Simulation summary

Si: silicon with 1 B and 1 Sb added, and 4 Si removed, structure 0d8457 by PBEsol → energy from the start -1.46 eV